r2SCAN predicts that Y4HfN5 [Immm] has an elongation of the equilibrium shape of 1.01, a flatness of the equilibrium shape of 1.025, a mean surface energy of the equilibrium shape of 1.20 J/m², a formation energy of a 5 nm particle of -1.804 eV per atom and a sphericity of the equilibrium shape of 0.81.
HSE06 predicts that AgPbSbTe3 [No. 156] has a calculated band gap of 0.47 eV.
r2SCAN predicts that Sr2LuRuO6 double perovskite has a bulk modulus of 156 GPa.
r2SCAN+U+rVV10 predicts that perovskite YScO3 (no spin) has a volume of 12.2 Å³/atom.